Calculated properties

AlF5Zn in C2/c by r2SCAN meta-GGA → electron mass (at 3° from c) 0.55 m_e, electron mass (at 3° from the normal to the bc plane) 0.58 m_e, electron mass (along b) 0.59 m_e
Br5K3Zn in I4/mcm by r2SCAN+rVV10 → electron mass (in the ab plane) 0.43 m_e, electron mass (along c) 0.38 m_e
FrO2Tm in P6_3/mmc by r2SCAN meta-GGA → electron mass (in the ab plane) 0.32 m_e, electron mass (along c) 0.81 m_e
BrO8PaS2 in P-3m1 by r2SCAN meta-GGA → electron mass (in the ab plane) 21 m_e, electron mass (along c) 2.0 m_e
C4H8CuN2O6 in P21/c by r2SCAN+rVV10 → electron mass (along b) 6.2 m_e, electron mass (along c) 9.8 m_e
C12H10Cl2HgN4O2 in P2/c by r2SCAN+rVV10 → electron mass (along a) 0.96 m_e, electron mass (along b) 12 m_e, electron mass (normal to the ab plane) 22 m_e
S5Sb2Te in Cmcm by r2SCAN+rVV10 → electron mass (along a) 0.050 m_e, electron mass (along c) 0.72 m_e, electron mass (along b) 8.8 m_e
KNa7Pb2O7 in P21/c by r2SCAN meta-GGA → electron mass (along b) 0.70 m_e, electron mass (along c) 0.72 m_e, electron mass (along a) 25 m_e
FeGdNO in Pca2_1 by r2SCAN meta-GGA → electron mass (along a) 1.3 m_e, electron mass (along c) 1.8 m_e, electron mass (along b) 25 m_e
RbNaScF5 in C2/c by r2SCAN meta-GGA → electron mass (at 2° from c) 1.6 m_e, electron mass (at 2° from the normal to the bc plane) 8.7 m_e, electron mass (along b) 9.3 m_e
MnSe4SiTl2 in I-42m by r2SCAN+rVV10 → electron mass (in the ab plane) 0.44 m_e, electron mass (along c) 0.23 m_e
C6H6N6O3 in P2_1/m by r2SCAN+rVV10 → electron mass (along b) 11 m_e, electron mass (along c) 23 m_e